First-principles data

G0W0 from r2SCAN, before the exciton gives BC20BrF14 in P-1 a calculated G0W0 band gap without excitonic effects of 4.05 eV.
G0W0 from r2SCAN, before the exciton gives GeTe2Se2S6O18F6 in P-1 a calculated G0W0 band gap without excitonic effects of 3.78 eV.